DFT results

With r²SCAN, we obtain for a (010)-oriented film of CN (t ≈ 11 Å, outermost C atoms replaced with Si) a density of electronic states g(E) within roughly 0.2 eV on either side of the Fermi level of 0.189 states/eV per atom.

With r2SCAN+rVV10, we obtain for an atomically thin sheet of 1T-PdSe2 (2-layer slab) a density of electronic states g(E) within roughly 0.2 eV on either side of the Fermi level of 0.410 states/eV per atom.

With r²SCAN, we obtain for a (110)-oriented quaternary Heusler MnRhCoSn surface (t_film = 4.3 Å) a density of electronic states g(E) within roughly 0.2 eV on either side of the Fermi level of 0.594 states/eV per atom, a degree of spin polarisation around E_F of -8.22 % and a maximum local spin moment of 4.056 μ_B.

With PBEsol, we obtain for the (10-10) surface of Cs2BiF6 in P-3m1 (11.2 Å film) (remark: doubtful: the average over energy may be far from the value at the Fermi level itself, and can even change the other way) a density of electronic states g(E) within roughly 0.2 eV on either side of the Fermi level of 0.554 states/eV per atom.

With HSE06, we obtain for a (10-10)-oriented film of Sc3As2S (thickness ≈ 10 Å, indexed as {211} in the underlying cubic cell, Bi substituted for the outermost Sc) a density of electronic states g(E) within roughly 0.2 eV on either side of the Fermi level of 0.195 states/eV per atom.

Calculations on a (11-20)-oriented trigonal CoAuIn3 surface in P3m1, No. 156 (t_film = 9.0 Å) with HSE06 yield a density of electronic states g(E) within roughly 0.2 eV on either side of the Fermi level of 0.392 states/eV per atom.

Calculations on a (001)-oriented NaCl-type CeO surface (t_film = 12.3 Å) with LDA yield a density of electronic states g(E) within roughly 0.2 eV on either side of the Fermi level of 2.725 states/eV per atom.

With HSE06, we obtain for a (010)-oriented film of Rh3CuZn2 (around 13 Å thick, {110} surface in the parent cubic setting) a density of electronic states g(E) within roughly 0.2 eV on either side of the Fermi level of 0.564 states/eV per atom.

Calculations on a (001)-oriented orthorhombic Pd8AuSn2 surface in Immm, No. 71 (t_film = 12.0 Å) with PBEsol yield a density of electronic states g(E) within roughly 0.2 eV on either side of the Fermi level of 0.525 states/eV per atom.

Calculations on Nb3S4 in P-3m1 with rVV10 yield a density of electronic states g(E) within roughly 0.2 eV on either side of the Fermi level of 0.346 states/eV per atom.

With HISS, we obtain for the (11-20) surface of MgCo4Ga3 in R-3m (4.0 Å film) a density of electronic states g(E) within roughly 0.2 eV on either side of the Fermi level of 0.231 states/eV per atom, a degree of spin polarisation around E_F of 14.19 % and a maximum local spin moment of 1.991 μ_B.

With PBEsol, we obtain for a (101)-oriented tetragonal BaRuPF surface in P4/nmm, No. 129 (t_film = 11.2 Å) a density of electronic states g(E) within roughly 0.2 eV on either side of the Fermi level of 0.351 states/eV per atom.

Calculations on a (110) film of Co2ZnSi (about 11 Å thick (on the ordered crystal's own axes)) with PBEsol yield a density of electronic states g(E) within roughly 0.2 eV on either side of the Fermi level of 0.737 states/eV per atom.

Calculations on a (110)-oriented cubic CaZn surface in Pm-3m, No. 221 (t_film = 10.2 Å) with PBEsol yield a density of electronic states g(E) within roughly 0.2 eV on either side of the Fermi level of 0.833 states/eV per atom.

Calculations on the (10-10) surface of Ca6NiSb2 in P-62m (7.1 Å film) with MS-PBEl yield a density of electronic states g(E) within roughly 0.2 eV on either side of the Fermi level of 0.535 states/eV per atom.

With PBEsol, we obtain for a (001)-oriented tetragonal Sr4Zn surface in I4/m, No. 87 (t_film = 8.0 Å) a density of electronic states g(E) within roughly 0.2 eV on either side of the Fermi level of 1.384 states/eV per atom.

With PBEsol, we obtain for a (100)-oriented monoclinic W7Mo5 surface in C2/m, No. 12 (t_film = 20.0 Å) a density of electronic states g(E) within roughly 0.2 eV on either side of the Fermi level of 0.690 states/eV per atom.

Calculations on a (001)-oriented film of Ni5SnAs2 (thickness: approx. 11 Å, indexing: ordered cell, substitution: Sb for outermost As) with PBEsol yield a density of electronic states g(E) within roughly 0.2 eV on either side of the Fermi level of 0.662 states/eV per atom.

Calculations on a (100)-oriented orthorhombic TaNb2Mo3 surface in Pmma, No. 51 (t_film = 9.1 Å) with HSE06 (remark: doubtful) yield a density of electronic states g(E) within roughly 0.2 eV on either side of the Fermi level of 0.665 states/eV per atom.

Calculations on TaNb2Ge6 in C222 with HSE06 yield a density of electronic states g(E) within roughly 0.2 eV on either side of the Fermi level of 0.344 states/eV per atom.

With r2SCAN+SOC, we obtain for a (10-11)-oriented rhombohedral Pd2AuSn4 surface in R-3m, No. 166 (t_film = 11.2 Å) a density of electronic states g(E) within roughly 0.2 eV on either side of the Fermi level of 0.309 states/eV per atom.

Calculations on cubic MgPtNiAl in F-43m, No. 216 with r²SCAN yield a density of electronic states g(E) within roughly 0.2 eV on either side of the Fermi level of 0.476 states/eV per atom and an average Fermi velocity of 6.744 10⁵ m/s.

With r2SCAN+SOC, we obtain for a (10-10)-oriented trigonal Y3Ag2Al surface in P-3m1, No. 164 (t_film = 4.4 Å) a density of electronic states g(E) within roughly 0.2 eV on either side of the Fermi level of 1.088 states/eV per atom.

With PBEsol, we obtain for a (001)-oriented tetragonal Au2Cu surface in I4/mmm, No. 139 (t_film = 5.5 Å) a density of electronic states g(E) within roughly 0.2 eV on either side of the Fermi level of 0.290 states/eV per atom.

With HSE06, we obtain for the (11-20) surface of Sc2AsS in R-3m (13.1 Å film) a density of electronic states g(E) within roughly 0.2 eV on either side of the Fermi level of 0.379 states/eV per atom.

Calculations on Nb2RhCo2 in P4/mbm with HSEsol yield a density of electronic states g(E) within roughly 0.2 eV on either side of the Fermi level of 0.512 states/eV per atom.

With TASK, we obtain for the (100) surface of La3Pd in Pnma (10.8 Å film) a density of electronic states g(E) within roughly 0.2 eV on either side of the Fermi level of 1.125 states/eV per atom.

With PBEsol, we obtain for a (100)-oriented orthorhombic YCoGe2 surface in Cmcm, No. 63 (t_film = 6.1 Å) a density of electronic states g(E) within roughly 0.2 eV on either side of the Fermi level of 0.802 states/eV per atom.

Calculations on a (11-20)-oriented rhombohedral Co3PdNi surface in R3m, No. 160 (t_film = 5.1 Å) with PBEsol yield a density of electronic states g(E) within roughly 0.2 eV on either side of the Fermi level of 1.107 states/eV per atom, a degree of spin polarisation around E_F of -75.32 % and a maximum local spin moment of 1.966 μ_B.

Calculations on the (110) surface of Ti4RhAg in P4/mmm (8.5 Å film) with HISS yield a density of electronic states g(E) within roughly 0.2 eV on either side of the Fermi level of 0.615 states/eV per atom.

Calculations on the (001) surface of Ti2NbSi6 in C222 (13.1 Å film) with rev-vdW-DF2 yield a density of electronic states g(E) within roughly 0.2 eV on either side of the Fermi level of 0.567 states/eV per atom.

With PBEsol, we obtain for a (110)-oriented MnP-type PdSi surface (t_film = 8.7 Å) a density of electronic states g(E) within roughly 0.2 eV on either side of the Fermi level of 0.298 states/eV per atom.